DFT results

K₆Hg₃O (space group C2/m, monoclinic) by SevenNet-l3i5 (machine-learned potential) => V/N 39.8 Å^3/atom
SrLaPd₆Au₄ (space group Immm, orthorhombic) by DFT-HSE06 => V/N 19.7 Å^3/atom